Calculated properties

beta-silicon nitride, Os_Si center, charge +2, spin 1, about Cs symmetry, nucleus: Si with 4 N at 1.70 to 1.79 Å, 3.17 Å from the atom with the most spin by hybrid DFT (HSE06) (remark: the ground state is unsure; the isotropic part lacks core polarization) -> ²⁹Si A-tensor principal component of least magnitude -1.05 MHz, ²⁹Si principal hyperfine coupling constant (intermediate in magnitude) -1.30 MHz, ²⁹Si HF tensor principal value A_ii (largest in magnitude) -3.79 MHz
4H-SiC (space group P63mc), F on C's site next to Ge on Si's site, 4H polytype, charge 0, spin 1/2, on the hexagonal site of Si and the quasi-cubic site of C, about C1 symmetry, nucleus: Si with 4 C at 1.89 to 1.90 Å, 2.66 Å from the atom with the most spin by hybrid DFT (HSE06) (remark: the isotropic part lacks core polarization) -> ²⁹Si A-tensor principal component of least magnitude -15.8 MHz, ²⁹Si principal hyperfine coupling constant (intermediate in magnitude) -15.9 MHz, ²⁹Si HF tensor principal value A_ii (largest in magnitude) -21.6 MHz
diamond cubic silicon, (Pt_Si + Li_i) complex, charge 0, spin 1/2, about C1 symmetry, nucleus: Si with 1 Pt at 2.35 Å, 3 Si at 2.35 to 2.39 Å and 1 Li at 2.66 Å, 2.35 Å from the atom with the most spin by hybrid DFT (HSE06) (remark: the ground state is unsure; the isotropic part lacks core polarization) -> ²⁹Si A-tensor principal component of least magnitude -54.9 MHz, ²⁹Si principal hyperfine coupling constant (intermediate in magnitude) -56.3 MHz, ²⁹Si HF tensor principal value A_ii (largest in magnitude) -100 MHz